Calculated properties

CuSn(SO4)2 (P-1) / HSE06 / calculated band-gap energy: 3.9 eV
Gd2ReO5 (I4/m) / r²SCAN / calculated band-gap energy: 1.3 eV
C12H30IKN6O6 (R-3) / HSE06 / calculated band-gap energy: 4.9 eV
CsGdNiS₃ (P2₁/m) / HSE06 / calculated band-gap energy: 1.1 eV
PbMg(CO₃)₂ (R-3) / HSE06 / calculated band-gap energy: 5.8 eV
MgNiO2 (R-3m) / HSE06 / calculated band-gap energy: 5.1 eV
Sr₃CaSb₂ (Immm) / HSE06 / calculated band-gap energy: 0.3 eV
La₃PSe₂ (C2/c) / HSE06 / calculated band-gap energy: 0.0 eV
lithium tungstate-IV / HSE06 / calculated band-gap energy: 5.3 eV; vs experimental value: Li2WO4 (R-3): optical gap = 3.5 eV (indirect allowed Tauc fit, UV-Vis Kubelka-Munk Tauc plot)
Cs₃Tb₂DyS₆ (C2/m) / HSE06 (remark: 4f levels left out) / calculated band-gap energy: 3.0 eV
AgPt₂S₄ (P2/m) / HSE06 / calculated band-gap energy: 1.1 eV
Tl₂CdGeBr₆ (R3) / HSE06 / calculated band-gap energy: 2.4 eV
CsCeS₃ (C2/m) / HSE06 / calculated band-gap energy: 1.3 eV
HfZr3Pb2C2 (P3m1) / HSE06 / calculated band-gap energy: 0.0 eV
Ba₂PtS₃ (Immm) / HSE06 / calculated band-gap energy: 0.2 eV
MnH2Se2O8 (P21/c) / r2SCAN+U / calculated band-gap energy: 2.8 eV